Simulation summary

monoclinic SrW₂Ni (P2₁/m, no. 11) was studied in r²SCAN (remark: the magnetic order is undecided), where its net magnetization equals 0.00 μB/atom.

orthorhombic NaMnOF₂ (Cmcm, no. 63) was studied in r²SCAN+U (remark: the magnetic order is undecided), where its largest atom-resolved magnetic moment equals 3.32 Bohr magnetons, its magnetization equals 0.78 T and its energy of the lowest non-ferromagnetic order relative to the ferromagnetic state equals 0.0 meV per magnetic atom.

Within HSE06, orthorhombic TlBaF₅ (Pbcm, no. 57) is found to have a calculated energy gap of 4.89 eV.

The (110) surface of NaCuSn2F10·2H2O (P1) was studied in r²SCAN (remark: perhaps lowered by a distortion), where its surface energy γ equals 0.25 J m-2.

Within r²SCAN+rVV10, orthorhombic Mn₆As₂Te₃ (Cmme, no. 67) is found to have a bulk modulus K of 32 GPa.

the (111) monoclinic CeCuSe₂ surface (P2₁/c, no. 14) was studied in r²SCAN, where its surface energy γ equals 0.50 J m-2.

Within r²SCAN+rVV10, orthorhombic In₂SnO₅ (Pbcn, no. 60) is found to have a calculated energy gap of 1.40 eV.

The (011) surface of WTeO6 (Imma) was studied in r²SCAN (remark: may be polar), where its surface energy γ equals 0.80 J m-2.

Within r²SCAN+U, monoclinic KFe₂Ge₄O₁₁(OH) (C2/m, no. 12) is found to have a bulk modulus K of 115 GPa.

Within r²SCAN with spin-orbit coupling in second variation, TaMnAl (Imma) is found to have an orbital moment mL of the most magnetic atom calculated with r²SCAN of -0.014 Bohr magnetons.

Within r²SCAN, Ti15CrAl16 (P4/mmm) is found to have a modulus of rigidity (G) of 75 GPa and a modulus of elasticity of 183 GPa.

Within derived from the RPA on the spins' coupling (on r²SCAN+U's orbitals), Mn2SiTe4 (Pccm) is found to have an energy gain of the best antiparallel spin arrangement over parallel alignment in the random phase approximation of 230 meV per magnetic atom.

monoclinic BaSrGa₂Se₅ (C2/c, no. 15) was studied in r²SCAN, where its formation energy from the elements equals -1.29 eV/atom.

cubic Cu₆SnO₈ (Fm3̄m, no. 225) was studied in r²SCAN+U, where its modulus of rigidity (G) equals 42 GPa and its modulus of elasticity equals 114 GPa.

Within r²SCAN+rVV10, monoclinic Ga₂TeSe₂ (Cc, no. 9) is found to have a formation energy from the elements of -0.57 eV/atom.

Within r²SCAN, triclinic TaMoO₄ (P1̄, no. 2) is found to have a calculated direct gap Eg^dir of 1.42 eV.

triclinic Li₂Ti₂VN₅ (P1̄, no. 2) was studied in r²SCAN, where its mean atomic volume equals 10.8 Å³ per atom.

Within r²SCAN+D4, trigonal Ge₂Sb₄Se₃ (P3̄m1, no. 164) is found to have a bulk modulus K of 31 GPa.

Within r²SCAN, V6Fe3B (Cmcm) is found to have a modulus of rigidity (G) of 104 GPa and a modulus of elasticity of 256 GPa.

Within r²SCAN, Ni2Pd6Ag (I4/mmm) is found to have a modulus of rigidity (G) of 62 GPa and a modulus of elasticity of 167 GPa.

orthorhombic Sc₂Si₅Sb₃ (Cmcm, no. 63) was studied in r²SCAN+rVV10, where its ρ_calc equals 4.17 g/cm3, its decomposition energy (negative if stable) equals 98 meV/atom, its E_coh equals 4.44 eV/atom and its N(EF) equals 0.12 per eV per atom.

Within r²SCAN+U+rVV10, rhombohedral nickel sesquioxide (Ni₂O₃) (R3̄c, no. 167) is found to have a mean atomic volume of 9.0 Å³ per atom.

Within r²SCAN, Ga27As25N2 (P1) is found to have a mean atomic volume of 21.7 Å³ per atom.

NbO2 (I41/amd) was studied in r²SCANh, where its calculated energy gap equals 0.00 eV. Experimentally, NbO2 (I41/a) has a band gap of 0.88 eV.